{"formula": "pair of neutral As and Y atoms in vacuum", "case": "lowest electronic state located, positive if the negative end points away from Y", "xc": "scalar-relativistic r²SCAN", "dipole moment μ at an interatomic distance of 0.3 Å [D]": -0.52, "dipole moment μ at an interatomic distance of 0.35 Å [D]": -3.77, "dipole moment μ at an interatomic distance of 0.4 Å [D]": 2.30, "dipole moment μ at an interatomic distance of 0.45 Å [D]": 2.47, "dipole moment μ at an interatomic distance of 0.5 Å [D]": 2.08, "dipole moment μ at an interatomic distance of 0.6 Å [D]": 3.18}
{"formula": "the gas-phase dissociative ionization e⁻ + ZnEt(OH) → Zn(OH) + C2H5⁺ + 2 e⁻", "xc": "r²SCAN-D4//ωB97X-D3(BJ)", "remark": "not checked against measurements", "thermochemical reaction threshold ΔE(0 K) [eV]": 11.04}
{"formula": "unsupported (010) nanosheet comprising 6 cationic layers of m-ZrO2 (P21/c)", "case": "1 H2O adsorbed on each surface per 27 Å² cell", "xc": "PBEsol on r²SCAN+rVV10 geometries", "remark": "not checked against measurements", "energy with respect to the bulk monoclinic (P21/c) phase and isolated H2O at 0 K [meV per cation]": 160.5}
{"formula": "V_O defect in amorphous In-Ga oxide, In/Ga = 3/1", "case": "independent structural model 5 with 180 atoms", "xc": "HISS + transition-state theory with r²SCAN prefactors", "remark": "a learned potential made the glass; not checked against measurements; corrected for the glass's own relaxation", "activation energy Ea for diffusion of the defect with charge +2 between 100 and 400 °C [eV]": 1.91, "base-10 logarithm of the diffusivity prefactor D0 in cm²/s in the +2 charge state, 100–400 °C": 0.0}